Calculated properties

FE Hf0.5Zr0.5O2(001) (Pca2_1) between Si-terminated CoSi2(001) plates with no voltage across them, 8 cation planes thick, ordered alloy, fluorite-type CoSi2 strained to fit the film, abrupt single-domain model, polarization counted from cubic fluorite, with 1/2 N added for each outermost cation at its top interface, polarized toward the top interface / r2SCAN+rVV10 (remark: not checked against measurements; the electrode is strained by up to 5.1%) / top-interface CBO shift from the stoichiometric-interface value -0.52 eV